Computed values

When Ra2YNbO6 (#225) is calculated with DFT-r2SCAN, the max. NQR freq. (O) is 0.079 MHz.